Calculations on the phosphorus–magnesium complex (PIn–MgIn) in InP (charge 0, spin 1/2, about C1 symmetry, nucleus: In with 4 P at 2.54 to 2.61 Å, 6.46 Å from the atom with the most spin) with PBEsol on HSE06 geometries (remark: the isotropic part lacks core polarization) yield an isotropic hyperfine coupling constant a_iso for ¹¹⁵In of 146 MHz and an anisotropic ¹¹⁵In hyperfine interaction constant b (A∥ = a + 2b) of 6.46 MHz.
Calculations on the nitrogen–molybdenum complex (NO–MoIn) in cubic In2O3 (charge +1, spin 1/2, on the In site with 6 O at a mean 2.19 Å, about C1 symmetry, nucleus: In with 6 O at 2.12 to 2.27 Å, 3.37 Å from the atom with the most spin) with HSE06 (remark: the isotropic part lacks core polarization) yield an isotropic hyperfine coupling constant a_iso for ¹¹⁵In of 183 MHz and an anisotropic ¹¹⁵In hyperfine interaction constant b (A∥ = a + 2b) of 4.13 MHz.